- Hf1 S6 Ti2 (C2/m): MACE-MPA-0+D3(BJ) (machine-learned potential) average volume per atom 20 Å3/atom
- Sn2TiS2Se4 (P-3m1), +3% biaxial strain in the (0001) plane: MACE-MPA-0+D3(BJ) (machine-learned potential) average volume per atom 24 Å3/atom
- TiPd2Zn3 (P4mm): r²SCAN average volume per atom 15 Å3/atom
- C1 F2 N2 Sr2 (P-3m1), uniaxial strain ε = -1% along [1-100]: HSE average volume per atom 17 Å3/atom
- Mo1 Si8 Ti1 W2 (Cmmm): GGA-PBEsol average volume per atom 13 Å3/atom
- TaVNbRu (Imma): GGA-PBEsol average volume per atom 15 Å3/atom
- B2 N1 P1 (I-42d), ε_biax = -1.2% in the (001) plane: r²SCAN average volume per atom 8 Å3/atom
- Cd2 P2 Sr1 (P-3m1): PET-MAD-S 1.6+D3(BJ) (machine-learned potential) average volume per atom 23 Å3/atom